DFT results

- Cs2Pt3(0001) surface in No. 166: r²SCAN vacuum work function 1.16 eV
- Pd5Tl3(100) surface in No. 57: r²SCAN vacuum work function 4.43 eV
- AcBC2La2N(201) surface in No. 63: r²SCAN vacuum work function 1.92 eV
- Co5MnPt4(11-2) surface in No. 12: r²SCAN vacuum work function 4.89 eV
- NaNbTe2(10-10) surface in No. 194: r²SCAN+rVV10 vacuum work function 3.55 eV
- Be2SiTa3(011) surface in No. 70: r²SCAN vacuum work function 4.08 eV
- Mg17Si12(110) surface in No. 217: r²SCAN vacuum work function 3.70 eV
- HfZr2(30-31) surface in No. 191: r²SCAN vacuum work function 3.29 eV
- NiSi2Sr2(20-1) surface in No. 12, ISPIN = 1: r²SCAN vacuum work function 2.38 eV
- FeRh2Cu in Fm-3m, (311) surface: r²SCAN vacuum work function 4.51 eV
- C6HfNb5(10-1) surface in No. 12: r²SCAN vacuum work function 3.52 eV
- NaPd6Th(211) surface in No. 123: r²SCAN vacuum work function 3.64 eV
- PrCoSn2 in P21/m, (001) surface: r²SCAN vacuum work function 4.58 eV
- C4Hf3U(01-18) surface in No. 166: r²SCAN vacuum work function 3.17 eV
- Cu4HfLi(100) surface in No. 216: r²SCAN vacuum work function 3.75 eV
- CuAl2-type iron hemiboride(101) surface: r²SCAN vacuum work function 4.13 eV [expt.: Fe2B (I4/mcm): work function 3.3 eV]
- O6Rh2W(10-11) surface in No. 162: GGA-PBEsol vacuum work function 6.56 eV
- ZrAl2Ge in I4/mmm, (112) surface: r²SCAN vacuum work function 4.04 eV
- CaGe3Pr(150) surface in No. 63: r²SCAN vacuum work function 3.14 eV
- Ga4W(321) surface in No. 229: r²SCAN vacuum work function 4.29 eV
- Lu2ReRu3(10-10) surface in No. 194: r²SCAN vacuum work function 3.46 eV
- L12 PbPt3(221) surface: r²SCAN vacuum work function 4.38 eV
- IrBe3 in P63/mmc, (0001) surface: r²SCAN vacuum work function 5.00 eV
- B2Ir2Ru(20-21) surface in No. 194: r²SCAN vacuum work function 5.12 eV
- Fe2Co3 in I4/mmm, (105) surface: r²SCAN vacuum work function 4.88 eV
- NiCu2Au5 in P4/mmm, (113) surface, no spin: r²SCAN vacuum work function 5.01 eV
- As6Ca6Cu3Li2Ni(10-12) surface in No. 189, ISPIN = 1: r²SCAN+rVV10 vacuum work function 3.05 eV
- N2PtRe(11-20) surface in No. 194: GGA-PBEsol vacuum work function 4.55 eV
- AgAlCu(001) surface in No. 129: r²SCAN vacuum work function 3.96 eV
- HfN2Ti2(103) surface in No. 71: r²SCAN vacuum work function 3.23 eV
- TiRe2FeAl2 in C2/m, (010) surface: r²SCAN vacuum work function 4.51 eV
- Cu4ScSe4(01-11) surface in No. 164: r²SCAN vacuum work function 4.81 eV